First-principles data

compound  system  method  remark  Eth (thermochemical, 0 K) [eV]
dissociative ionization of gaseous SiF3(SH) to SiF3⁺ + SH + 2e⁻ by electron impact  -  B2GP-PLYP-D3(BJ)//ωB97X-D3(BJ)  not checked against measurements  13.16
the gas-phase dissociative ionization e⁻ + CHCl2I → CHClI + Cl⁺ + 2 e⁻  -  PBE0-D3(BJ)//ωB97X-D3(BJ)  -  16.04
dissociative attachment process e + CHFI2 → I⁻ + CHFI in the gas phase  -  PBE0-D3(BJ)//ωB97X-D3(BJ)  not checked against measurements  -0.93
the gas-phase dissociative electron attachment e⁻ + Si(NHtBu) → Si⁻ + NHtBu  -  r2SCAN-D4//ωB97X-D3(BJ)  not checked against measurements  2.55
gas-phase reaction e + PH(CF3) → CF3⁺ + PH + 2e  -  B2GP-PLYP-D3(BJ)//ωB97X-D3(BJ)  not checked against measurements  11.82
dissociative electron attachment to gas-phase H2S2 yielding SH⁻ + SH  parent molecule: disulfane  B2GP-PLYP-D3(BJ)//ωB97X-D3(BJ)  not checked against measurements  0.38
the gas-phase ion-pair formation e⁻ + ZrCl2(OH)2 → ZrCl(OH)2⁺ + Cl⁻ + e⁻  -  PBE0-D3(BJ)//ωB97X-D3(BJ)  not checked against measurements  8.34
gas-phase ion-pair formation e⁻ + AlH(OtBu) → AlH⁻ + OtBu⁺ (rearranged) + e⁻  -  CCSD(T)//ωB97X-D3(BJ)  not checked against measurements  9.26
the gas-phase dissociative ionization e⁻ + SnEtCl → SnCl + C2H5⁺ + 2 e⁻  -  ωB97M-V//ωB97X-D3(BJ)  not checked against measurements  10.15
gas-phase dissociative ionization e⁻ + RuCp(SiH3)(CO)2 → RuCp(CO)2 + SiH3⁺ + 2 e⁻  -  ωB97M-V//ωB97X-D3(BJ)  not checked against measurements  11.12
reaction HfF4(thf)(g) + e⁻ → HfF3(thf)(g) + F⁻(g)  thf: tetrahydrofuran  PBE0-D3(BJ)//ωB97X-D3(BJ)  not checked against measurements  3.62
reaction PHBr2(g) + e⁻ → PHBr⁺(g) + Br⁻(g) + e⁻  -  r2SCAN-D4//ωB97X-D3(BJ)  not checked against measurements  8.43